Simulation summary

intermetallic Ti2CuBe3 (10-10) surface in #194 / r2SCAN / vacuum work function 3.63 eV
Ni2Pd3 in I4/mmm, (107) surface / r2SCAN / vacuum work function 4.86 eV